{"formula": "ZnCdO2", "sg": "Cm", "xc": "PET-OMAD-S (machine-learned potential)", "volume [Å³ per atom]": 14}
{"formula": "indium sulfide InS", "case": "nanosheet, using the InSe cell parameters", "xc": "DFT-PBE", "electron affinity [eV]": 5.1}
{"formula": "molybdenum niobium nitride MoNb₄N₅", "sg": "Immm", "case": "using the ZrNb₄N₅ cell parameters", "xc": "PBE+SOC", "density of states within about 0.2 eV of the Fermi level [states/eV per atom]": 0.493}
{"formula": "lead tin niobium oxide Pb₂SnNb₃O₉", "sg": "P3̄m1", "xc": "DFT (r2SCAN)", "volume [Å³ per atom]": 13}
{"formula": "h-BN", "xc": "rev-vdW-DF2", "remark": "doubtful", "hole mass (harmonic mean over directions) [m_e]": 0.970}
{"formula": "CsLiCrO4", "sg": "F-43m", "xc": "AM05", "mean electron effective mass [electron masses]": 3.61}
{"formula": "CuSbF4", "sg": "Cmmm", "xc": "PET-MAD-S 1.6 (machine-learned potential)", "volume [Å³ per atom]": 15}
{"formula": "Fe₂OSeI₂", "sg": "P4mm", "xc": "DFT-PBE", "calculated band gap [eV]": 0.0}